Simulation summary

[transition-state theory on r²SCAN+rVV10] a-SiO₂ (1 OH per 6 Si, Si₃₆O₇₅H₆ supercell), reaction Si-OH + NH3 → Si-NH2 + H2O of one molecule with one Si-OH bond, single typical site, bond length 1.61 Å, target Si coordination: 4 O, leaving O coordination: 1 H and 1 Si, angle to the bond at O: 119° (remark: not checked against measurements; the glass is a bond-switching model; no tunnelling or back reaction): log10 of the prefactor in s⁻¹ (including the zero-point term, 900 °C) = 13.5
[r2SCAN] InGaZnO₄ (amorphous, quench rate = 3 K/ps), O atom (bonded to 2 In and 1 Ga; 3.07 Å from the defect) at interstitial H (charge -1; as H on metal; nearest metals Ga at 1.7 Å, Zn at 1.9 Å, Ga at 2.4 Å, Ga at 2.6 Å and Ga at 3.2 Å) (remark: not checked against measurements; a learned potential made the glass; usually not the lowest form at this charge; without the cell's charged background, about 0.2 eV higher per unit of positive charge; with the core hole its sign may differ): initial-state O 1s binding-energy shift (relative to its element's mean in the defect-free film) = -0.26 eV, initial-state O 1s binding-energy shift (relative to the same atom without the defect) = -0.08 eV
[transition-state theory on HSE06-D3(BJ)//r²SCAN+rVV10] OH-terminated amorphous HfO₂ (6.7 OH nm⁻²), (cyclopentadienyl)tris(dimethylamido)hafnium adsorbed on a full inhibitor layer of pyrrole (bound by pyrrole + OH* → C4H4N* + H2O; 3.3 per nm²), less one molecule per cell,, at a gas pressure of 10 Pa, in a 1.19 nm² simulation cell (remark: not checked against measurements; one patch of a glass that a learned potential made; with estimated vibrations): log10 of the equilibrium fractional coverage by the intact molecule, ignoring reactions (250 °C) = -0.8
[scalar-relativistic CCSD(T)] an isolated pair of neutral Y and Ir atoms, lowest electronic state found, relative to the separate atoms (remark: not checked against measurements; lacks spin-orbit coupling, which matters here): interaction energy (1.1 Å apart) = 139.3 eV, interaction energy (1.2 Å apart) = 84.18 eV, interaction energy (1.3 Å apart) = 49.85 eV, interaction energy (1.4 Å apart) = 28.25 eV, interaction energy (1.5 Å apart) = 14.66 eV, interaction energy (1.6 Å apart) = 6.191 eV